Calculations on Ru2Ni (P63/mmc) with SevenNet-l3i5 (machine-learned potential) (remark: without LO-TO splitting) yield a highest-frequency Γ mode without LO–TO splitting of 287 cm⁻¹.
Calculations on HfWN2 (P-6) with PET-OMat-S (machine-learned potential) yield a lowest zone-center optical phonon frequency (negative if imaginary) of 137.4 cm⁻¹.
Calculations on Ca₂HfRuO₆ (calcium hafnium ruthenium oxide) (No. 12) (on the lattice of Sr2HfRuO6) with PBE yield a D(E) averaged from about 0.2 eV below to about 0.2 eV above EF of 0.344 states/eV per atom, a spin polarization P close to the Fermi level of -99.93 % and a maximum atom-resolved spin moment of 1.423 Bohr magnetons.
With PBEsol, we obtain for CoAl (Pmm2) (started as Pm) a net magnetic moment μ of 0.4 μB per atom.